formula, space group, theory, remark, calculated offset of the absorption onset above the band gap [eV], direct-transition absorption onset at α = 10 × 10⁴ cm⁻¹ [eV], direct-transition absorption coefficient α(589 nm) [per μm], ideal PCE at 0.5 μm absorber thickness (direct transitions only) [%]
Po4Ra3Sr, #65, r2SCAN+rVV10 shifted to the HSE06 gap, -, 0.16, 2.70, 0.00, 14.8
C6H5CuOS, #19, r2SCAN+rVV10 shifted to the HSE06 gap, -, 0.59, 3.74, 0.00, 6.3
Cu2MnO5, P-1, r2SCAN+U shifted to the HSE06 gap, -, 0.03, 1.39, 40, 32.6
Cl7Cs2KSn2, #139, r2SCAN+rVV10 shifted to the HSE06 gap, -, 0.00, 2.56, 6.2, 25.1
BiPu2S6Tl3, #12, r2SCAN+rVV10 shifted to the HSE06 gap, -, 0.08, 3.15, 3.0, 23.3
FeGa2O6Sn, #1, r2SCAN+U shifted to the HSE06 gap, -, 2.10, 4.50, 0.17, 5.1
Tl2BaNbBr8, P2/m, r2SCAN+rVV10 shifted to the HSE06 gap, -, 0.79, 2.73, 0.00, 8.8
RbTe3, #12, r2SCAN+rVV10 shifted to the HSE06 gap, -, 0.27, 0.82, 50, 5.4
MoSe2Te2W, #156, r2SCAN+rVV10 shifted to the HSE06 gap, -, 0.56, 1.79, 21, 16.8
Ag2CaCl8Np, #10, r2SCAN+rVV10 shifted to the HSE06 gap, -, 0.04, 3.09, 0.00, 18.5
β-Na2S2, P63/mmc, r2SCAN shifted to the HSE06 gap, -, 0.03, 3.82, 0.00, 14.4
Cs2O4PbZn, #82, r2SCAN shifted to the HSE06 gap, -, 0.03, 2.96, 0.00, 13.6
C12H8Cu2N4S3, #13, r2SCAN+rVV10 shifted to the HSE06 gap, -, 0.32, 3.80, 0.00, 9.3
MoS4Ta, #8, r2SCAN+rVV10 shifted to the HSE06 gap, -, 0.14, 0.75, 2.0, 17.2
AgPbSbS3, P21/c, r2SCAN shifted to the HSE06 gap, -, 0.16, 2.06, 11, 26.7
BiScS3, R3c, r2SCAN shifted to the HSE06 gap with spin–orbit coupling, -, 0.04, 2.43, 3.7, 25.3
O4PoSr2, #55, r2SCAN shifted to the HSE06 gap, -, 0.69, 4.41, 0.00, 4.1
As2PtS6Tl2, #147, r2SCAN+rVV10 shifted to the HSE06 gap, -, 0.44, 2.13, 8.1, 17.6
Rb4Na2BiSb, P-6m2, r2SCAN+rVV10 shifted to the HSE06 gap, -, 0.26, 1.87, 30, 15.5
HgZnSe2, Pna21, r2SCAN+rVV10 shifted to the HSE06 gap, -, 0.05, 2.61, 7.2, 30.7
ClO4RuSr, #2, r2SCAN shifted to the HSE06 gap, -, 0.07, 3.15, 1.7, 17.9
Cu2SSiTe3Zn, #8, r2SCAN shifted to the HSE06 gap, -, 0.34, 2.28, 7.7, 24.1
TlAgScCl6, C2, r2SCAN+rVV10 shifted to the HSE06 gap, -, 0.07, 1.18, 3.5, 30.5
Ba3Pr2UAs6, C2/m, r2SCAN+rVV10 shifted to the HSE06 gap, 4f levels left out, 0.12, 1.39, 45, 27.4
Tl2WCl2F4, C2/m, r2SCAN+U shifted to the HSE06 gap, -, 1.03, 4.92, 0.00, 2.0
HgIRb, #129, r2SCAN+rVV10 shifted to the HSE06 gap, -, 1.01, 2.93, 0.00, 3.8
Mo2O12P3, #1, r2SCAN+U shifted to the HSE06 gap, -, 0.01, 3.26, 3.8, 30.9
Li2P2Th, #164, r2SCAN shifted to the HSE06 gap, -, 0.26, 2.14, 7.5, 19.4
ordered Ba1.5Ca0.5Si, #72, r2SCAN shifted to the HSE06 gap, -, 0.05, 1.49, 49, 6.5
BaF8In2Ti, #10, r2SCAN+U shifted to the HSE06 gap, -, 0.24, 3.54, 0.00, 9.3
Ce2Cl2Pb, #164, r2SCAN+rVV10 shifted to the HSE06 gap, -, 0.19, 1.04, 38, 20.6
Ag9GaS6, P1, r2SCAN shifted to the HSE06 gap, -, 0.08, 2.38, 7.7, 27.4